Simulation summary

crystal; case; method; remark; BE(W 4f7/2) from the Fermi level after calibration against a single measured line [eV]; relative W 4f binding energy (mean line inside the electrode set to zero) [eV]
monoclinic HfO2(010) between W(110) electrodes with 5.6 more O per nm²; "W atom (bonded to 14 W at 2.69 to 3.18 Å; 4.4 Å into the electrode from the electrode's outer plane) in a stack"; LAK ΔSCF on r²SCAN geometries; "atoms' shifts narrowly missed their lab check; one small model of the interface"; 31.15; 0.00